Task: estimate the HSE result for missing O atom near the interface of amorphous La2O3 with amorphous HfO2 (3.5 Å from interface 2 in a-La2O3, coordinated by 4 La) (remark: one site in one model; a lower electronic state wasn't relaxed; includes a wider rearrangement of the stack; not converged with the cell's size; this method missed its lab check; includes rebonding).
Answer: vertical level above valence band of amorphous La2O3 (charge +1 to 0) 4.84 eV, relaxation energy after the vertical transition (charge +1 to 0) 1.14 eV, vertical level above valence band of amorphous La2O3 (charge 0 to +1) 2.92 eV, relaxation energy after the vertical transition (charge 0 to +1) 0.79 eV and mass-weighted displacement ΔQ between the charge states (+1/0) 19.9 amu^½ Å